Calculated properties

Within DFT-PBEsol, ordered Ga0.25Al0.75N (space group I-42m, No. 121) is found to have a stiffness matrix element C33 of 283.0 GPa, a stiffness matrix element C44 of 172.3 GPa, a Poisson's ratio νH in the Hill approximation of 0.255, a calculated Vickers hardness (empirical relation) of 17.49 GPa, a longitudinal sound speed in the polycrystalline material of 9.372 km s⁻¹ and a speed of sound (shear waves, polycrystal) of 5.374 km s⁻¹.

Within DFT-PBEsol, TiWMoAl5 (space group P4/mmm, No. 123) is found to have an E_f of -0.2 eV atom⁻¹.